Calculations on a neutral missing Te atom (6-fold site) in a sheet of Sb2SSeTe (20-atom host supercell) with PBEsol (remark: doubtful) yield an E_vac − E_VBM of 5.05 eV.
Calculations on the NbP (11-20) surface [P-6m2, No. 187] (11.5 Å thick) with r2SCAN (remark: doubtful: it includes the strain energy of another functional's geometry) yield a γ_surf of 2.49 J/m2.
Calculations on a Sb dopant on a Te site in Cd2SeTe [P3m1, No. 156] (on 1 of 9 sublattice sites) with PBE+D3(BJ) (remark: doubtful: it includes the strain energy of another functional's geometry) yield a substitution energy of 1.58 eV.
With PBE, we obtain for Li6AsPO8 [Pm, No. 6] a P–neighbour distance averaged over the 4 closest atoms of 1.563 Å and an As–neighbour distance averaged over the 4 closest atoms of 1.724 Å.
With PET-OMat-S (machine-learned potential), we obtain for Al2CoPtRu2 [P4mm, No. 99] an average volume per atom of 13.5 Å³ per atom.
Calculations on the Mn2SbBi (11-20) surface [P-6m2, No. 187] (4.2 Å thick) with PBE yield a vacuum work function of 4.28 eV.
With PBE, we obtain for a neutral missing Ag atom in AgCoAs4 [P21/c, No. 14] (24-atom host supercell) an average nearest-neighbor outward relaxation at the defect site of 0.015 Å and a maximum host-atom displacement of 1.237 Å.
With r2SCAN, we obtain for the (001) surface of orthorhombic MnP [Pnma] (8.8 Å film) a magnetization M of 1.22 μB/atom.